DFT results

We ran DFT-PBEsol on the (110) surface of Ru2PtNi2Al5 in P4/mmm (4.3 Å film) (remark: doubtful) and found that its mean density of states in a window of roughly ±0.2 eV centred on E_F is 0.803 states/eV per atom. We ran DFT-PBEsol on Ni substituting for Co in a sheet of NbCoTe2 (1 in 8) and found that its a is 6.240 Å, its unit-cell edge length b is 7.662 Å, its out-of-plane distance between the outermost atoms is 4.678 Å, its average of the 9 shortest interatomic distances from the doping site is 2.630 Å and its ΔA_atom/A_atom is 0.297 %. When monoclinic Ag2Co3CuIr6 in Pm, No. 6 is calculated with DFT-r2SCAN, the net spin moment is 0.7 μ_B/atom. When Ge2SnSiO8 in P1 is calculated with SevenNet-l3i5 (machine-learned potential), the formation energy is -1.8 eV atom⁻¹. When monoclinic Ga2S3 is calculated with DFT (LDA) (remark: doubtful: it includes the strain energy of another functional's geometry), the formation energy is -0.8 eV atom⁻¹. When it is measured, the formation enthalpy is -516.3 kJ/mol (298 K). We ran optB86b-vdW on the V(Cd)^{×} defect in hexagonal CdS (36-atom simulation cell) (remark: doubtful: the moment doesn't fit the electron count, so bands are partly filled on this k-mesh) and found that its total spin magnetic moment of the cell is 0.500 μB and its maximum local spin moment is 0.070 μB. We ran DFT (LDA) on trigonal GeSSe in P3m1, No. 156 and found that its atomic volume is 20 A^3/atom. We ran HSE06@PBE on N substituting for O (site 3 of 4) in ZnSiO3 in Imm2 (1 in 30) and found that its calculated E_gap (HOMO-LUMO) is 2.588 eV, its total spin magnetic moment of the cell is 1 μB and its maximum local spin moment is 0.252 μB. When the S(Tl)^{×} defect (6-fold site) in orthorhombic NbS2Se2Tl3 in Fmm2, No. 42 (32-atom supercell, referenced to the pure elements) is calculated with DFT-PBEsol (remark: doubtful: it includes the strain energy of another functional's geometry), the formation energy E_f is 1.6 eV. We ran mBJ on SiO2 in Fd-3m and found that its calculated VBM–CBM gap is 8.9 eV. In experiments on SiO2 (phase not stated), the band gap is 9.0 eV (300 K). When tetragonal AgInNaY (1 1 0) in P4mm, No. 99 (10.3 Å thick layer) is calculated with DFT-PBE, the mean density of states in a window of roughly ±0.2 eV centred on E_F is 0.637 states/eV per atom. When rhombohedral ordered NaCl0.5Br0.5 in R-3m, No. 166 is calculated with PET-OMAD-S (machine-learned potential), the formation energy is -1.7 eV atom⁻¹. When trigonal Al2Ga3InN6 in P3m1, No. 156 is calculated with HSE06@PBE, the calculated width of the largest electronic gap close to E_F is 2.058 eV and the calculated E_gap (HOMO-LUMO) is 2.058 eV. When monoclinic BaCl3Mg2P3Sr3 in Cm, No. 8 is calculated with DFT-PBEsol (remark: doubtful: the cell and its end members may not have kept one structure), the mixing enthalpy with respect to C2/m Ba4Mg2P3Cl3 and C2/m Sr4Mg2P3Cl3 is -8.537 meV per atom. We ran DFT-PBEsol on a neutral Se vacancy in Hg2SeTe in R3m (28-atom cell, from the pure elements) and found that its formation energy E_f is 1.3 eV. We ran RPBE+D3 on trigonal AlGaInP3 in P3m1, No. 156 and found that its m_e* is 0.13 m_0. We ran DFT-PBEsol on monoclinic O4TiV in P21/m, No. 11 and found that its average bond length from V to its 5 closest atoms is 1.851 Å. When CdSiNSb in P3m1 is calculated with SevenNet-0 (machine-learned potential), the C44 is 5.22 GPa, the ν_H is 0.405, the longitudinal acoustic velocity (polycrystalline average) is 3.647 km/s, the v_t (polycrystal) is 1.460 km/s and the Θ_D (elastic) is 178.4 K. We ran DFT-PBEsol on a two-dimensional (2D) nanosheet of BrCl5Mg3 (remark: doubtful: the cell and its end members may not have kept one structure) and found that its E_mix (reference: MgCl2 and MgBr2 sheets of the same type) is 2.236 meV per atom. When monoclinic ordered Mg0.75Zn0.25O in C2/m, No. 12 is calculated with DFT-PBE, the calculated minimum direct band gap is 3.584 eV. When rhombohedral AgBr2Cu in R3m, No. 160 is calculated with HSEsol, the calculated minimum direct band gap is 1.895 eV. When trigonal CNb2 (10-10) in P-3m1, No. 164 (8.1 Å thick layer) is calculated with DFT-PBEsol (remark: doubtful: it includes the strain energy of another functional's geometry), the E_surf is 3.4 J/m^2. When a neutral Al-on-In antisite (next to 1 As and 3 Sb) in In2Al3As2Sb3 in Cm (30-atom cell, from the pure elements) is calculated with r²SCAN+D3(BJ) (remark: doubtful: it includes the strain energy of another functional's geometry), the formation energy E_f is -0.1 eV. When ilmenite NiO3Ti (0001) in R-3, No. 148 (4.5 Å thick layer) is calculated with DFT-PBEsol (remark: not the ground state), the net spin moment is 0.4 μ_B/atom.